First-principles data

* amorphous HfO2 with 6.7 OH per nm², trimethylgallium adsorbed on a full inhibitor layer of (dimethylamino)trimethylsilane (bound by SiMe3(NMe2) + H* → SiC3H9* + C2H7N; 2.5 per nm²), 1.19 nm² cell, gas at 10 Pa: transition-state theory on r2SCAN+rVV10 (remark: not checked against measurements; one patch of a glass that a learned potential made; with estimated vibrations) log10 of the equilibrium fractional coverage by the intact molecule at 250 °C, ignoring reactions -8.8